DFT results

crystal  symmetry  system  method  remark  total magnetic moment per atom [Bohr magnetons per atom]  lab value
monoclinic Au2 Hf1 Ti1  No. 12  uniaxially strained by +2.4% along [100]  HISS  -  0.41  -
tetragonal Co4 Ga1 Ni3  No. 139  ε_biax = +0.5% in the (001) plane  DFT (r2SCAN)  -  1.09  -
hexagonal B2 Co3 Sm1  No. 191  uniaxially strained by -1.2% along [0001]  DFT-PBEsol  -  0.80  unstrained B2 Co3 Sm1 (P6/mmm): saturation moment per atom = 0.02 μB
MgMn2Rh3  P4/mmm  -  DFT (LDA)  -  1.26  -
orthorhombic Co1 Ir2 Ru1  No. 47  parallel spins  DFT (LDA)  doubtful  0.25  -
BaVO3  Pm-3m  +1.5% uniaxial strain along [111]  DFT (LDA)  doubtful  0.00  -
triclinic Fe1 Rh2 S4  No. 2  uniaxial strain ∥ [001]: +2%, transverse dimensions constant  DFT-PBEsol  -  0.00  -
monoclinic Fe3 Ni1 Pt2  No. 12  under 6 GPa pressure  DFT (r2SCAN)  -  1.73  -
rhombohedral Ba6 Mn2 N6 O1  No. 148  -  hybrid DFT (HSE06)  -  0.13  -
hexagonal Mo1 S2 Te2 Ti1  No. 187  lattice fixed to that of ZrMoS₂Te₂  r²SCAN+rVV10  -  0.02  -
cubic Ir1 O6 Sr3  No. 225  -  hybrid DFT (HSE06)  -  0.30  -
Pt2Ni3CoAl6  Amm2  -  DFT (LDA)  -  0.00  -